DFT results

At the PBEsol level, Nb₅Hf [C2/m] (-1.5% uniaxial strain along [100]) shows a calculated band gap of 0.00 eV.